DFT results

## O-vacancy center (2 adjacent O exchanged for 2 N) near the interface in model 2 of the all-amorphous SiO2-on-InGaZnO4 heterostructure, in the amorphous InGaZnO4, 6.6 Å away from interface 1
HISS results
remark: one site in one model; one charge is only metastable; the glass itself may hold the carrier; involves a charge at which two N have bonded as N2 or its anion; includes a wider rearrangement of the stack; an unsure charge correction; the same calculation in HSE06 missed its lab check
(+6/+5) charge transition level above the VBM of amorphous InGaZnO4: 4.37 eV